{"formula": "ZrW2TaSe8", "sg": "#25", "xc": "DFT-LDA", "remark": "doubtful: it includes the strain energy of another functional's geometry", "heat of formation [eV atom⁻¹]": -0.72}
{"formula": "α-quartz SiO2", "sg": "P3221", "xc": "DFT (PBE)", "remark": "doubtful: it includes the strain energy of another functional's geometry", "heat of formation [eV atom⁻¹]": -2.80, "expt.": "formation enthalpy = -910.7 kJ/mol (alpha quartz, single crystal, 298.15 K)"}
{"formula": "MoSi2-type AlAu2", "sg": "I4/mmm", "xc": "PET-OMAD-S (machine-learned potential)", "heat of formation [eV atom⁻¹]": -0.35, "expt.": "AlAu2 (phase not stated): formation enthalpy = -25 kcal/mol (298 K)"}
{"formula": "TlMo3Te3", "sg": "#176", "xc": "DFT (PBEsol)", "heat of formation [eV atom⁻¹]": -0.25}
{"formula": "Mn2PtNi", "sg": "#139", "xc": "r2SCAN meta-GGA", "remark": "not the ground state; doubtful: it includes the strain energy of another functional's geometry", "heat of formation [eV atom⁻¹]": -0.49}
{"formula": "In2Al2P2AsSb", "sg": "#6", "xc": "revTPSS", "heat of formation [eV atom⁻¹]": -0.22}
{"formula": "Zr2SnGeSi2N8", "sg": "Pm", "xc": "PET-OMat-S (machine-learned potential)", "heat of formation [eV atom⁻¹]": -0.73}
{"formula": "YLu3O6", "sg": "R3", "xc": "DFT-LDA", "remark": "doubtful: it includes the strain energy of another functional's geometry", "heat of formation [eV atom⁻¹]": -3.79}
{"formula": "Cu2MnSn", "sg": "Cmcm", "xc": "MACE-MPA-0 (machine-learned potential)", "heat of formation [eV atom⁻¹]": 0.05}
{"formula": "PtAl5Th2", "sg": "#38", "xc": "DFT (PBEsol)", "heat of formation [eV atom⁻¹]": -0.58}
{"formula": "Ga2AlTiO6", "sg": "#146", "xc": "MACE-MPA-0 (machine-learned potential)", "heat of formation [eV atom⁻¹]": -2.50}
{"formula": "NbMoSi4", "sg": "Cmmm", "xc": "DFT (PBE)", "heat of formation [eV atom⁻¹]": -0.47}